First-principles data

* Gd$_3$YO in Pm$\bar{3}$m, cubic, under an applied pressure of 0.5 GPa: PBEsol (remark: without LO-TO splitting) top zone-centre optical mode 281 cm^-1
* InGaAsSb in Pmm2, orthorhombic, -3% uniaxial strain parallel to [100]: PBEsol (remark: without LO-TO splitting) top zone-centre optical mode 237 cm^-1
* Cs$_2$KCo$_3$Se$_6$ in C2/m, monoclinic, biaxially strained by +2.4% in the (100) plane: MACE-MPA-0 (machine-learned potential) (remark: without LO-TO splitting) top zone-centre optical mode 237 cm^-1
* α-VIr, +2.4% uniaxial strain parallel to [010]: HSE12s (remark: without LO-TO splitting) top zone-centre optical mode 403 cm^-1
* Mn$_2$FeNi in Pmm2, orthorhombic, under an applied pressure of 2 GPa: MEAM (force field) (remark: without LO-TO splitting) top zone-centre optical mode 257 cm^-1
* SiGe5 in Imm2: PBEsol (remark: without LO-TO splitting) top zone-centre optical mode 385 cm^-1
* K2ZnSiS4 in I-4: r2SCAN (remark: without LO-TO splitting) top zone-centre optical mode 507 cm^-1
* In$_2$P$_2$S$_2$Te$_5$Se in P1, triclinic, +1% uniaxial strain parallel to [010]: PBEsol (remark: without LO-TO splitting) top zone-centre optical mode 505 cm^-1
* dinickel boride in P6$_3$/mmc, hexagonal, in the Pt$_2$B lattice: HSE06 (remark: without LO-TO splitting) top zone-centre optical mode 484 cm^-1
* TaCoRh in C2/m, monoclinic, biaxially strained by -1.5% in the (001) plane: r2SCAN (remark: without LO-TO splitting) top zone-centre optical mode 254 cm^-1
* ZrGe$_3$Si$_2$N$_8$ in R$\bar{3}$m, rhombohedral: PET-OMat-S (machine-learned potential) (remark: without LO-TO splitting) top zone-centre optical mode 854 cm^-1
* K$_2$In$_2$SiGe$_3$O$_{12}$ in P1, triclinic: PBEsol (remark: without LO-TO splitting) top zone-centre optical mode 956 cm^-1